{"compound": "MnGaGe", "space_group": "P4/nmm", "system": "Ti substituting for Ga, 1 in 8", "method": "r²SCAN", "remark": "doubtful", "density of states within about 0.4 eV of the Fermi level [states/eV per atom]": 0.463, "spin polarisation near the Fermi level [%]": -20.44, "net spin moment of the cell [μB]": 23.54, "largest spin moment on one atom [μB]": 3.433}
{"compound": "Ni₃Cu", "space_group": "C2/m", "system": "Cd_Cu center, 1-in-9 replacement", "method": "GGA-PBEsol", "density of states within about 0.4 eV of the Fermi level [states/eV per atom]": 1.282, "spin polarisation near the Fermi level [%]": -54.82, "largest spin moment on one atom [μB]": 0.664}
{"compound": "Sr2BiI", "system": "(11-20) film, about 10 Å thick (on the ordered crystal's own axes), with Sb for the outermost Bi", "method": "HSE03", "theoretical smallest direct gap [eV]": 1.324}
{"compound": "Ag₂In₂SSe₃", "space_group": "C2", "system": "Cl_S center, 1-in-4 replacement", "method": "r2SCAN+D3(BJ)", "substitution energy [eV]": 0.65}